First-principles data

* 2H-MoS2, rhenium substituting for molybdenum neighboring selenium substituting for sulfur (Re_Mo–Se_S), 2H, expt. lattice, -1 charge state: DFT (r2SCAN) QTAIM charge of a single S atom 2.4 Å away from the defect centre -0.61 e, S Bader charge averaged over 2 atoms located 2.5 Å from the center of the defect -0.59 e, QTAIM charge of a single Mo atom 2.6 Å away from the defect centre 1.23 e, QTAIM charge of a single Mo atom 2.8 Å away from the defect centre 1.19 e, S Bader charge averaged over 2 atoms located 3.3 Å from the center of the defect -0.62 e, QTAIM charge of a single Mo atom 3.3 Å away from the defect centre 1.23 e